Calculations on ZrSiC2 [P3m1] with PBE yield an energy of formation of -0.07 eV/atom.

With r²SCAN, we obtain for tetragonal NbAlO₄ [P-4m2] an energy of formation of -2.88 eV/atom.

With PBEsol, we obtain for trigonal CdSiCS [P3m1] an energy of formation of 0.54 eV/atom.

Calculations on trigonal CuMgSrSb₂ [P3m1] with PBE yield an energy of formation of -0.44 eV/atom.